Computed values

According to DFT-HSE06, V(O)–Al(La) in A-type La2O3 (charge -2, spin 1, on the O site with 4 La at a mean 2.39 Å, about C1 symmetry, nucleus: La with 7 O at 2.32 to 2.73 Å, 6.76 Å from the atom with the most spin) (remark: hardly checked against measurements for such a metal; the ground state is unsure; probably depends on the cell's size; the orbital term is left out, and may be large; the isotropic part lacks core polarization) has an isotropic ¹³⁹La hyperfine coupling a of 16.0 MHz and an axial ¹³⁹La hyperfine coupling b (A∥ = a + 2b) of -0.28 MHz.